Computed values

At the DFT-r2SCAN level, Ru2GaP in P21 (remark: doubtful: so small a gap may close between the k-points) shows a computed band gap E_g of 0.0 eV.

According to rev-vdW-DF2, the (010) surface of ScInN2 in Pmmn (4.6 Å film) has a computed band gap E_g of 1.2 eV.